First-principles data

Q: What does r2SCAN+U+rVV10 give for SnCrSeO4 (space group P1, no. 1) (remark: the magnetic order is undecided)?
A: The net spin moment is 0.32 μB/atom.